Computed values

trigonal HfTiBr6 (P-31m), neutral hydrogen interstitial, 24 atoms per supercell by vdW-DF2 -> average DOS within approximately ±0.4 eV of the Fermi level 0.438 states/eV per atom, spin polarisation near the Fermi level 27.29 %, total magnetic moment per cell 1.33 μ_B, largest atomic spin magnetic moment 0.796 μ_B
rhombohedral Zr6ON3 (R3) by MS1 -> average DOS within approximately ±0.4 eV of the Fermi level 0.404 states/eV per atom
A15 chromium, substitutional lead impurity (14-fold site), sublattice concentration 1/32 by r²SCAN -> average DOS within approximately ±0.4 eV of the Fermi level 0.781 states/eV per atom
rhombohedral LiRuO3 (R-3c) by WC (remark: doubtful: a missing or small moment may come from starting with too little spin, or none) -> average DOS within approximately ±0.4 eV of the Fermi level 0.625 states/eV per atom